We ran mBEEF on Ag_V in ilmenite-type VCuO₃ in R3̄, no. 148 (on 1 of 8 sublattice sites) (remark: doubtful: the moment doesn't fit the electron count, so bands are partly filled on this k-mesh) and found that its net μ_spin per cell is 1.005 Bohr magnetons and its largest local magnetic moment (spin contribution) is 0.532 Bohr magnetons.